Compound; Space group; Case; Functional; Remark; Substitution energy E_sub [eV]
cubic BaSnO3; Pm-3m; Nb substituting for Ba, 1 in 8; r2SCAN; -; 5.29
cubic PdAl intermetallic; P2₁3, #198; Pt incorporated on the Pd sublattice, 1 out of 16; AM05; doubtful: it includes the strain energy of another functional's geometry; -0.34
L12 NbRu3; Pm-3m; Pt substituting for Ru, 1 in 24; r2SCAN+SOC; -; -1.16
tetragonal HfRhPtAl intermetallic; I-4m2, #119; Ga incorporated on the Al sublattice, 1 out of 8; r2SCAN; -; 0.42
orthorhombic Ca₂Rh₄AlSi₃ (calcium rhodium aluminum silicide); C222, #21; In incorporated on the Si sublattice (4-fold site), 1 out of 9; r2SCAN+SOC; doubtful: it includes the strain energy of another functional's geometry; 0.63
anorpiment (As₂S₃); -; Cd incorporated on the As sublattice (site 1 of 4), 1 out of 16; rVV10; -; 0.74
monoclinic AlGaAsSb; Cm, #8; Ge incorporated on the Ga sublattice (site 1 of 3), 1 out of 9; r2SCAN; doubtful; 1.31
rhombohedral Y₂ScInN₄ (yttrium scandium indium nitride); R3m, #160; Si incorporated on the In sublattice, 1 out of 4; PBEsol; -; -0.48
cubic RuFeAl₂ intermetallic; Fm-3m, #225; Pb incorporated on the Al sublattice, 1 out of 16; AM05; doubtful: it includes the strain energy of another functional's geometry; 3.39
orthorhombic GaInAsSb; Pmn2₁, #31; Al incorporated on the Ga sublattice, 1 out of 8; PET-MAD-S 1.6 (machine-learned potential); -; -0.27
tetragonal SrLa₂Ag intermetallic; P4mm, #99; Ba incorporated on the Sr sublattice, 1 out of 8; BEEF-vdW; doubtful: it includes the strain energy of another functional's geometry; 0.09
kagome-staircase V₂Ni₃O₈; -; Al incorporated on the vanadium sublattice, 1 out of 4; SOGGA; doubtful: it includes the strain energy of another functional's geometry; 1.12